Compound & System & Theory & Intrinsic atomic orbital (IAO) charge of the Rh atom [e] & Intrinsic atomic orbital charge on the pyrazole ligand [e] & Average intrinsic atomic orbital (IAO) charge per coordinated water molecule [e] & Intrinsic atomic orbital (IAO) charge of the most positive hydrogen [e] \\
\hline
[Rh(C₃H₄N₂)(H₂O)₅]3+ in water & octahedral, singlet, ligand bound by 1 ring N, protonated at ring N; ligand, in any protonation state: pyrazole & ωB97M-V/SMD//B3LYP-D4 with no outer waters & 1.40 & 0.36 & 0.25 & 0.459 \\